MACE-MPA-0 (machine-learned potential) predicts that InGaAl2O6 (space group Cm) has an elastic Debye temperature of 539.8 K.

DFT-r2SCAN predicts that Na3LiH8O4Cl4 (space group C2/m) has a highest zone-centre vibration of the computed cell of 3555 cm⁻¹ and an energy of mixing from LiH2OCl and NaH2OCl in the Cmcm structure of 2.459 meV/atom.

DFT-PBEsol gives a slab cut parallel to the (110) plane of ruthenium monoaluminide (with a thickness of about 11 Å) a density of states within about 0.2 eV of the Fermi level of 0.994 states/eV per atom.

DFT (LDA) predicts that a (0001)-oriented D019 Ni₃Sn surface (8.4 Å slab) (remark: doubtful: it includes the strain energy of another functional's geometry) has a surface energy of 2.06 J/m².

DFT-PBE predicts that a (001)-oriented ZrTi₄N₅ surface (space group I4/m) (4.3 Å slab) (remark: doubtful: it includes the strain energy of another functional's geometry) has a surface energy of 1.19 J/m².

DFT-HSE06 gives zircon-type terbium orthovanadate a largest spin moment on one atom of 5.893 μB.

DFT-PBEsol gives a (110)-oriented CsRbPtCl₆ surface (space group F4̄3m) (7.4 Å slab) a calculated band gap of 2.09 eV.

DFT-r2SCAN predicts that Lu₂TaNbO₈ (space group P2) has a mean electron mass of 4.39 electron masses.

DFT (LDA) gives a (100)-oriented LaSbTe surface (space group P4/nmm) (10.9 Å slab) (remark: doubtful: it includes the strain energy of another functional's geometry) a surface energy of 1.00 J/m².

DFT-PBEsol gives Ge substituting for P in GaP (space group R-3m) (under +0.75% of biaxial strain in the (0001) plane, 1 in 14) a lattice constant a of 3.856 Å, a lattice constant c of 19.15 Å, a mean distance from the doped site to its 4 nearest neighbours of 2.397 Å and a change in volume per atom of 0.624 %.

rev-vdW-DF2 gives HfSn₂S₅Se (space group Cm) a calculated band gap of 0.44 eV.

PET-OMAD-S (machine-learned potential) predicts that ScGaAl6N8 (space group P1) has a transverse speed of sound in a polycrystal of 5.109 km/s and an elastic Debye temperature of 761.8 K.

DFT-PBEsol predicts that Zn₂CdF₂Br₄ (space group I4/mmm) has a hole mass (harmonic mean over directions) of 0.894 m_e, a shear modulus (Hill average) of 15.28 GPa, a Young's modulus (Hill average) of 40.36 GPa, an elastic constant C11 of 59.64 GPa, an elastic constant C12 of 23.45 GPa and an elastic constant C13 of 15.96 GPa.

PBE+D3(BJ) gives α-argentic fluoride an energy of formation of -1.09 eV per atom. Experimentally, it has a formation enthalpy of -365 kJ/mol (α).

AM05 predicts that Ti₂CSn MAX phase (space group P6₃/mmc) has a density of states within about 0.4 eV of the Fermi level of 0.470 states/eV per atom.

DFT-PBEsol predicts that the N_C defect (site 4 of 4) in GeSi₃C₄ (space group P3m1) (sublattice concentration 1/16) has a substitution energy of -0.25 eV.